| formula | symmetry | system | functional | remark | W_sep(with Os) − W_sep(pure) per Os atom for rigid cleavage [eV] | maximum traction under rigid separation (estimated at the r2SCAN peak-traction opening) [GPa] | relative change in peak traction compared with the pure crystal, estimated at the r2SCAN peak opening [%] |
|---|---|---|---|---|---|---|---|
| iridium (Ir) | Fm-3m | cleavage along a (111) plane doped with Os at Ir sites, Os areal density 3.91 nm⁻², i.e. 1 per 4 in-plane primitive cells, uncharged cell, interlayer spacing 2.22 Å at the cut | PBEsol on rescaled r2SCAN geometries | not checked against measurements | 0.36 | 46.5 | 3.9 |